DFT results

crystal & space group & case & functional & remark & surface energy [J/m2] \\
\hline
(010)-oriented K3Na2I5 surface & Immm, orthorhombic & film 3.4 angstroms in thickness & HSE06 & - & 0.1 \\
(11-20)-oriented KTlO2 surface & R-3m, rhombohedral & film 5.2 angstroms in thickness & HSE06 & - & 0.5 \\
(100)-oriented Ga3NPSb surface & Imm2, orthorhombic & film 7.3 angstroms in thickness & PBEsol & - & 0.5 \\
ZrGe (zirconium monogermanide) & Pnma, orthorhombic & (001) facet, film 13.4 angstroms in thickness & HSE06 & doubtful: it includes the strain energy of another functional's geometry & 1.5 \\
(010)-oriented IrCu surface & C2/m, monoclinic & film 8.0 angstroms in thickness & HSE03 & doubtful: it includes the strain energy of another functional's geometry & 2.0 \\
(10-10)-oriented URhIn surface & P-62m, hexagonal & film 6.2 angstroms in thickness & PBEsol+SOC & doubtful: differences from other cells or methods may come from unequal k-meshes, smearings or other settings & 1.6 \\
(100)-oriented CdHg4SSe4 surface & I-4m2, tetragonal & film 4.3 angstroms in thickness & r2SCAN+SOC & doubtful: it includes the strain energy of another functional's geometry & 0.2 \\
(10-11)-oriented Zr2N2Se surface & P63/mmc, hexagonal & film 12.2 angstroms in thickness & r2SCAN+rVV10 & - & 2.0 \\
TaNbMoMn & P4mm & (110) surface, 6.6 Å film & r2SCAN+rVV10 & doubtful: the cells may be in different spin or electronic states, so their differences needn't come from the stated change & 2.8 \\
(10-10)-oriented V6Au surface & R-3, rhombohedral & film 16.1 angstroms in thickness & PBEsol & - & 2.6 \\
(110)-oriented TaW2Mo surface & P4mm, tetragonal & film 6.7 angstroms in thickness & HSE12s & doubtful: it includes the strain energy of another functional's geometry & 3.6 \\
(11-20)-oriented CdInPSe surface & R3m, rhombohedral & film 6.3 angstroms in thickness & MACE-MPA-0 (machine-learned potential) & - & 0.4 \\
(100)-oriented SrAuCuGe2 surface & I-4m2, tetragonal & film 6.5 angstroms in thickness & r2SCAN & - & 1.0 \\
(100)-oriented TiPt8 surface & I4/mmm, tetragonal & film 12.4 angstroms in thickness & HSE06 & doubtful: it includes the strain energy of another functional's geometry & 2.3 \\
Nb5AlSn2 & I4/mcm & (101) surface, 9.2 Å film & HSE06 & doubtful: it includes the strain energy of another functional's geometry & 2.0 \\
(100)-oriented In2GaP2As surface & I-4m2, tetragonal & film 8.2 angstroms in thickness & MACE-MPA-0 (machine-learned potential) & - & 0.5 \\
(010)-oriented GaAl4P4As surface & Imm2, orthorhombic & film 9.7 angstroms in thickness & HSE06 & - & 1.0 \\
Pb3Sn2SSe4 & I4/mmm & (100) surface, 8.5 Å film & optPBE-vdW & doubtful: it includes the strain energy of another functional's geometry & 0.4 \\
(10-10)-oriented hexagonal rhodium monoboride surface & - & film 5.8 angstroms in thickness & r2SCAN+rVV10 & doubtful: it includes the strain energy of another functional's geometry & 2.9 \\
KBr3 (potassium tribromide) & P-1, triclinic & (001) facet, film 7.0 angstroms in thickness & SevenNet-l3i5 (machine-learned potential) & - & 0.1 \\
TiNb3CN3 & R3m & (11-20) surface, 4.6 Å film & PET-MAD-S 1.6 (machine-learned potential) & - & 2.9 \\
(001)-oriented LaCrF6 surface & Fm-3m, cubic & film 4.2 angstroms in thickness & PBEsol & - & 0.6 \\
(100)-oriented BaAg2Al2 surface & P4/nmm, tetragonal & film 6.9 angstroms in thickness & PBEsol & - & 0.8 \\
(110)-oriented HfIrCoAl surface & F-43m, cubic & film 4.3 angstroms in thickness & LDA & doubtful: it includes the strain energy of another functional's geometry & 2.1 \\